Sc3AlN4 [Cmmm]; PBEsol; E_f: -1.83 eV per atom
tetragonal AgCs2PBr6 [P4/mmm]; SevenNet-l3i5 (machine-learned potential); E_f: -0.98 eV per atom
monoclinic SnHfO4 [P2/c]; PBE; E_f: -2.53 eV per atom
WNbS4 [P-6m2]; vdW-DF-cx (remark: doubtful: it includes the strain energy of another functional's geometry); E_f: -1.15 eV per atom
monoclinic Al2GeSiO7 [Cm]; PBE (remark: doubtful: it includes the strain energy of another functional's geometry); E_f: -2.45 eV per atom
W2SSe3 [P3m1]; LDA; E_f: -0.70 eV per atom
rhombohedral cadmium metastannate [R32]; SevenNet-l3i5+D3(BJ) (machine-learned potential); E_f: -1.47 eV per atom
GeBi2Se2Te2, sheet; r2SCAN (remark: doubtful: it includes the strain energy of another functional's geometry); E_f: -0.22 eV per atom
tetragonal SnTaSr2O6 [P4/mmm]; LDA; E_f: -2.89 eV per atom
rhombohedral In2PSb [R3m]; PET-MAD-S 1.6+D3(BJ) (machine-learned potential); E_f: -0.23 eV per atom
Y2MnO4 [Cmce]; PBE+U; E_f: -3.23 eV per atom
trigonal VAsCl [P3m1]; PBE+D2 (remark: doubtful: it includes the strain energy of another functional's geometry); E_f: -0.57 eV per atom
MnFeCo3Ni3 [P4mm]; AM05; E_f: 0.00 eV per atom
trigonal Zn2PI [P3m1]; PBEsol; E_f: -0.32 eV per atom
orthorhombic AuMn2 [Cmcm]; PBEsol; E_f: 0.18 eV per atom
hexagonal AlGaAg2O4 [P-6m2]; MACE-MPA-0 (machine-learned potential); E_f: -1.73 eV per atom
monoclinic NiPdCo2Ge4 [Pm]; PBEsol; E_f: -0.37 eV per atom
orthorhombic Zn6CdO7 [Imm2]; LDA; E_f: -1.76 eV per atom
orthorhombic AuSi4 [Ccce]; PBE (remark: doubtful: it includes the strain energy of another functional's geometry); E_f: 0.28 eV per atom
InTl2GaSe4 [P2/m]; PBE (remark: doubtful: it includes the strain energy of another functional's geometry); E_f: -0.43 eV per atom
GaAlBi2 [R3m]; LDA (remark: doubtful: it includes the strain energy of another functional's geometry); E_f: 0.07 eV per atom
monoclinic GaAlNAs [Pm]; r2SCAN+D3(BJ) (remark: doubtful: it includes the strain energy of another functional's geometry); E_f: -0.55 eV per atom
GaScSi2O7 [C2]; PW91 (remark: doubtful: it includes the strain energy of another functional's geometry); E_f: -2.72 eV per atom
GST124, nanosheet; PBE+D2 (remark: doubtful: it includes the strain energy of another functional's geometry); E_f: -0.05 eV per atom